Computed values

| Compound | Symmetry | System | Method | Remark | Result |
|---|---|---|---|---|---|
| wurtzite GaN | P63mc | Sn on Ga's site next to interstitial F | r2SCAN | F_i can rearrange into a lower defect | binding energy of the complex (Sn_Ga¹⁺ + Fᵢ⁰ → (Sn_Ga–Fᵢ)¹⁺, positive = bound) 0.33 eV; binding energy of the complex (Sn_Ga¹⁺ + Fᵢ¹⁻ → (Sn_Ga–Fᵢ)⁰, positive = bound) 0.81 eV |
| ordered W₀.₅Mo₀.₅S₂ | P6̄m2, #187 | rhenium atom occupying a molybdenum lattice site (ReMo) | DD-RSH-CAM | - | donor level (1+/0) above E_v 0.86 eV; donor level (1+/0) below E_c 0.56 eV |